RuIrCu in No. 129, (110)-oriented surface, 7.6 Å thick film; r2SCAN+D3(BJ)-ATM; WF 5.05 eV
Ta₄VMo, (110)-cut slab, thickness ~9 Å, Nb replacing the outermost V atoms; r2SCAN; WF 4.81 eV
IrSbAs in No. 14, (001)-oriented surface, 5.9 Å thick film; PBEsol; WF 4.59 eV
Ca3Pd2Sn3 in C2/m, (010) surface, 4.6 Å film; BEEF-vdW; WF 3.65 eV
YNi4GaAl2 in R-3m, (11-20) surface, 8.0 Å film; optPBE-vdW; WF 4.46 eV
Hf₆ZnSn₂, (101̄0)-cut slab, ~13 Å thick, indexed on the ordered crystal's axes, outermost Sn replaced by In; HSE06; WF 3.99 eV
Ce₃Rh₂ in No. 148, (0001)-oriented surface, 10.6 Å thick film; SOGGA; WF 3.30 eV
Sc₅Pd₄Zn in No. 123, (110)-oriented surface, 4.6 Å thick film; HSE06; WF 3.43 eV
WNiSi in Pnma, (001) surface, 6.9 Å film; BEEF-vdW; WF 4.62 eV
Ir₃InAl₂ in No. 123, (110)-oriented surface, 10.5 Å thick film; r2SCAN; WF 4.94 eV
L12 Pt₃In, (111)-oriented surface, 4.6 Å thick film; PBEsol; WF 5.05 eV
Zr5MoRh4 in P4/mmm, (110) surface, 7.0 Å film; HSE06; WF 4.07 eV
Sc₂SiSe in No. 63, (001)-oriented surface, 3.7 Å thick film; PBEsol; WF 3.40 eV
Zr₂TiN in No. 71, (010)-oriented surface, 8.1 Å thick film; r2SCAN; WF 3.26 eV
Hf₂CSe in No. 160, (112̄0)-oriented surface, 8.4 Å thick film; r2SCAN; WF 3.82 eV
MnCr2TaO8, (010) film, about 10 Å thick (on the ordered crystal's own axes); r2SCAN (remark: not the ground state); WF 6.69 eV
TiCu₃Al₂ in No. 194, (101̄0)-oriented surface, 10.6 Å thick film; PBEsol; WF 4.45 eV
Ti₃VO₈ in No. 71, (001)-oriented surface, 9.7 Å thick film; HSE06; WF 5.82 eV
SrZnGa in Imm2, (100) surface, 9.2 Å film; r2SCAN; WF 3.36 eV
Sb2S2Te in R3m, sheet, 3 layers; rVV10 (remark: doubtful); WF 4.33 eV
SrRuZnP in No. 129, (100)-oriented surface, 11.8 Å thick film; PBEsol; WF 3.59 eV
SrCa₂Al in No. 99, (110)-oriented surface, 8.2 Å thick film; AM05; WF 1.95 eV
Ti₅Mo in No. 2, (110)-oriented surface, 5.3 Å thick film; r2SCAN+SOC; WF 3.78 eV
LaScCu₄ in No. 191, (101̄0)-oriented surface, 7.3 Å thick film; rev-vdW-DF2; WF 3.99 eV